Q: What does r2SCAN give for a substitutional Co impurity at the Ca site in cubic calcium metasilicate perovskite (space group Pm-3m, cubic) (1 in 7) (remark: doubtful: the cell's symmetry or starting geometry may have kept it from a lower structure)?
A: The average distance from the dopant site to its 12 nearest neighbors is 2.501 angstrom and the change in average atomic volume is -0.848 %.

Q: What does PBEsol give for Zn on a lattice site (site 3 of 4) in manganese metal (space group I-43m, cubic) (1 in 29) (remark: doubtful: the cells may be in different spin or electronic states, so their differences needn't come from the stated change)?
A: The average distance from the dopant site to its 12 nearest neighbors is 2.505 angstrom and the change in average atomic volume is 0.986 %.

Task: estimate the PBEsol result for a substitutional Si impurity at the Ni site in L12 Ni3In (1 in 24).
Answer: average distance from the dopant site to its 12 nearest neighbors 2.581 angstrom and change in average atomic volume 0.451 %

Q: What does r2SCAN give for Pt substituting for Ag (site 3 of 4) in Ag9ZnAl2 (space group P4/mmm) (1 in 18)?
A: The average distance from the dopant site to its 12 nearest neighbors is 2.851 angstrom and the change in average atomic volume is -0.956 %.

Q: What does r2SCAN give for Pt substituting for Fe in L12 Fe3Ga (space group Pm-3m) (16.7% Pt)?
A: The average distance from the dopant site to its 12 nearest neighbors is 2.627 angstrom and the change in average atomic volume is 6.041 %.

Task: estimate the r2SCAN result for a substitutional Zn impurity at the In site (site 2 of 5) in NiAg8In5 (space group Amm2, orthorhombic) (20% Zn).
Answer: average distance from the dopant site to its 12 nearest neighbors 2.871 angstrom and change in average atomic volume -3.165 %

Task: estimate the r2SCAN result for a substitutional Ba impurity at the Cs site in Cs2ZrBr5I (space group I4mm, tetragonal) (1 in 8) (remark: doubtful: the result may have an error that comes from the set-up or the analysis).
Answer: average distance from the dopant site to its 12 nearest neighbors 3.830 angstrom

Q: What does r2SCAN give for a substitutional Lu impurity at the Ba site in cubic barium tin oxide (space group Pm-3m, cubic) (1 in 8) (remark: doubtful: the result may have an error that comes from the set-up or the analysis)?
A: The average distance from the dopant site to its 12 nearest neighbors is 2.813 angstrom.